Crystal  Symmetry  Case  Method  Remark  ω_max(Γ) [cm^-1]
CaZrGeO5  C2/c, no. 15  +0.8% biaxial strain in the (001) plane  PBEsol  without LO-TO splitting  833